First-principles data

| Formula | System | Theory | Zr-O WBO (bond to leaving group) | Charge of the central Zr in Knizia's intrinsic atomic orbital scheme [e] | Leaving-oxygen IAO charge [e] |
|---|---|---|---|---|---|
| the transition state in the aqueous cleavage of the Zr-O bond of Zr(OH)3-OZr(OH)3 (a cluster model of ZrO2) by water | 2 further explicit waters, in pure water, hydrolysis; at this point: Zr-O breaks | ωB97M-V/SMD//B3LYP-D4 | 0.03 | 1.77 | -0.87 |